{"compound": "Zr2Ni2In intermetallic", "space_group": "P4/mbm, no. 127", "system": "r2SCAN lattice parameters and atomic positions", "method": "r2SCAN + SOC", "ballistic conductance per unit area across the (001) plane [×10¹⁵ S/m²]": 0.731, "ballistic conductance per unit area across the (100) plane [×10¹⁵ S/m²]": 0.317, "ballistic conductance per unit area across the (110) plane [×10¹⁵ S/m²]": 0.298, "ballistic conductance per unit area across the (101) plane [×10¹⁵ S/m²]": 0.677, "ballistic conductance per unit area across the (111) plane [×10¹⁵ S/m²]": 0.638}
{"compound": "Cu(111) with a single adatom", "system": "reaction Cu* + 2 HCl(g) + PMe3(g) → CuCl2(PMe3)(g) + H2(g) at the added Cu atom (originally bonded to 3 Cu), surface unit cell of 1.37 nm²", "method": "r2SCAN+rVV10", "remark": "not checked against measurements", "overall reaction energy per atom removed [eV]": -1.42}
{"compound": "magnesium oxide (MgO)", "space_group": "Fm-3m, no. 225", "system": "Rh on the Mg site, q = +1, n_def = 1 × 10²⁰ cm⁻³, no scattering by free carriers", "method": "PBEsol (partly with r2SCAN force constants) + T-matrix and Boltzmann transport", "remark": "the same calculation in r2SCAN missed its lab check on dopants that give free carriers; the defect's scattering is probably a little low", "thermal conductivity (lattice part, 200 K) [W/mK]": 60.0, "thermal conductivity (lattice part, 400 K) [W/mK]": 31.9, "thermal conductivity (lattice part, 600 K) [W/mK]": 21.0}
{"compound": "zinc-blende SiGe", "space_group": "F-43m", "system": "Ga on Si's site next to interstitial H, an ordered alloy, charge 0, Cs symmetry, atom: the defect's H, with 1 Ge and 1 Ga as neighbours", "method": "r²SCAN", "Ge–H–Ga bond angle [degrees]": 167}
{"compound": "monoclinic ZrO2", "space_group": "P21/c", "system": "vacancy of O next to interstitial H, charge 0, at a 3-fold site of O, C1 symmetry, local vibrational mode: the 2nd highest of 2", "method": "RPBE at r2SCAN's lattice", "remark": "the H fills the vacancy", "vibrational frequency in the harmonic approximation [1/cm]": 1095}
{"compound": "amorphous In-Ga-Zn-O (In:Ga:Zn = 5:1:3)", "system": "In atom (with a share of the trapped electrons; neighbours O at 2.17, 2.21, 2.30, 2.34 and 2.39 Å; nearest metal Zn at 3.11 Å; 2.78 Å from the defect) at interstitial H (charge -1; as a hydroxyl; nearest metals Zn at 2.4 Å, In at 2.6 Å, In at 2.7 Å, In at 2.7 Å and In at 2.8 Å)", "method": "r²SCAN", "remark": "such values missed their lab check, which had only other elements; a learned potential made the glass; it may ionize in a larger cell; metals trap two of the electrons, and in HSE06 such forms are almost never as stable as charge +1", "C_Q(¹¹⁵In) [MHz]": -209, "asymmetry parameter η of the electric field gradient tensor": 0.40}
{"compound": "bare Mo(110)", "system": "reaction MoCl5 → MoCl4* + Cl* at a full inhibitor layer of pivalic acid (bound by tBuCOOH → C5H9O* + O* + ½ H2; 2.6 per nm²), 1.54 nm² cell", "method": "r2SCAN+rVV10", "remark": "not checked against measurements; the inhibitors move aside, over an unknown barrier; the top may be a constrained point on the way into the layer", "ETS − E(separated reactants) [eV]": -1.07}
{"compound": "reaction Ru(C6H6)(chd)* + O* → Ru(cyclo[CH2CHCHCHCHCH])(C6H6)* + OH* on Ru(0001) precovered with 5.0 O per nm²", "system": "1.59 nm² cell, chd: 1,3-cyclohexadiene", "method": "harmonic transition-state theory on r2SCAN+rVV10//rev-vdW-DF2", "remark": "the same calculation in rev-vdW-DF2 missed its lab check on clean surfaces' barriers; may be too fast, as any rise to the separated fragments isn't counted", "log10 of the forward reaction rate per site in s⁻¹ at unit coverages and 200 °C": -6.6, "log10 of the forward reaction rate per site in s⁻¹ at unit coverages and 300 °C": -3.1, "log10 of the forward reaction rate per site in s⁻¹ at unit coverages and 400 °C": -0.6}
{"compound": "gas-phase dissociative ionization e⁻ + Ru(CO)3(CNMe) → Ru(CO)2(CNMe) + CO⁺ + 2 e⁻", "system": "CNMe: methyl isocyanide", "method": "PBE0-D3(BJ)//ωB97X-D3(BJ)", "remark": "not checked against measurements", "0 K thermochemical threshold energy [eV]": 15.89}
{"compound": "amorphous In-Ga-Zn-O (In:Ga:Zn = 3:1:1)", "system": "O atom (of a hydroxyl; neighbours Zn at 2.07 Å (which has 5 O), Zn at 2.24 Å (4 O), In at 2.27 Å (6 O); H at 0.982 Å; 0.98 Å from the defect) at interstitial H (charge -1; as a hydroxyl; nearest metals Zn at 2.3 Å, Zn at 2.4 Å, Ga at 2.5 Å, Ga at 2.6 Å and In at 2.6 Å)", "method": "HSE06 ΔSCF on r2SCAN geometries", "remark": "a learned potential made the glass; it may ionize in a larger cell; metals trap two of the electrons, and in HSE06 such forms are almost never as stable as charge +1; without the cell's charged background, about 0.2 eV higher per unit of positive charge", "O 1s core-level shift (CLS) from the mean O binding energy in the pristine film [eV]": 1.40}
{"compound": "gas-phase protolysis Ir(acac)(CO)2 + CH3OH → Ir(CH3O)(CO)2 + Hacac", "system": "Hacac: acetylacetone (enol), acac: acetylacetonate", "method": "transition-state theory with Eckart tunneling on ωB97M-V//ωB97X-D3(BJ)", "remark": "this method missed its lab check on rates; in ωB97M-V at 300 °C it's limited by the products' separation, so only an upper bound", "log10 of the bimolecular rate constant in cm³/(molecule·s) at 100 °C (high-pressure limit)": -28.3, "log10 of the bimolecular rate constant in cm³/(molecule·s) at 200 °C (high-pressure limit)": -23.9, "log10 of the bimolecular rate constant in cm³/(molecule·s) at 300 °C (high-pressure limit)": -21.2, "log10 of the bimolecular rate constant in cm³/(molecule·s) at 400 °C (high-pressure limit)": -19.8}
{"compound": "gaseous Co(CO)(NO)(N2)", "system": "name: carbonyl(dinitrogen)(nitrosyl)cobalt", "method": "PBE0-D3(BJ)//ωB97X-D3(BJ)", "remark": "not checked against measurements; the double hybrid and the other functionals disagree", "EA_adiab [eV]": 1.50, "negative-ion vertical detachment energy [eV]": 1.78}